Computed values

Q: What does r²SCAN+rVV10//rev-vdW-DF2 give for HCOO adsorbed on N(CH<sub>3</sub>)<sub>2</sub>-precovered Mo(110) with 4.5 N(CH<sub>3</sub>)<sub>2</sub> per nm² (slab cell with a surface area of 1.12 nm²) (remark: the same calculation in rev-vdW-DF2 missed its lab check on clean surfaces; the layer rearranges into a higher form than its reference, and a lower one may exist; an adsorbed state may be short-lived)?
A: The E<sub>form</sub> (ref. H<sub>2</sub>O(g), CH<sub>4</sub>(g), H<sub>2</sub>(g)) is 0.50 eV and the change in E<sub>ads</sub> with respect to the pristine surface (positive = less strongly bound) is 0.60 eV.

Task: estimate the optB88-vdW//rev-vdW-DF2 result for HCOO adsorbed on PF<sub>3</sub>-precovered Ru(0001) with 2.9 PF<sub>3</sub> per nm² (slab cell with a surface area of 1.02 nm²) (remark: the same calculation in rev-vdW-DF2 missed its lab check on clean surfaces).
Answer: E<sub>form</sub> (ref. H<sub>2</sub>O(g), CH<sub>4</sub>(g), H<sub>2</sub>(g)) 0.44 eV and change in E<sub>ads</sub> with respect to the pristine surface (positive = less strongly bound) -0.10 eV